| Compound | Symmetry | Functional | Volume per atom [Å^3/atom] |
|---|---|---|---|
| CsHf6Si10Te2 | P-4m2 | DFT (r2SCAN) | 19.3 |
| Er$_{9}$Zr$_{2}$Co$_{2}$Ni$_{6}$Bi$_{11}$ | No. 5 | optB88-vdW | 23.6 |
| ZnGa$_{2}$SnN$_{4}$ | No. 82 | DFT (r2SCAN) | 12.4 |
| GdGe39AsSe32S7 | P1 | DFT (r2SCAN) | 24.7 |
| AcWN3 | R3m | DFT (r2SCAN) | 13.6 |
| Cu$_{2}$ZnAlSi$_{3}$AsP$_{8}$ | No. 81 | DFT (r2SCAN) | 18.6 |
| CaFeMoSb$_{2}$(PO$_{4}$)$_{6}$ | No. 1 | r2SCAN+U | 13.2 |
| BaTiP2 | R-3m | DFT (r2SCAN) | 22.8 |